Simulation summary

Within PET-OMAD-S (machine-learned potential), ordered Zn<sub>0.5</sub>Hg<sub>0.5</sub>TiO<sub>3</sub> (R3) (-1.2% uniaxial strain along [0001]) is found to have a cell volume per atom of 11.0 Å³ per atom.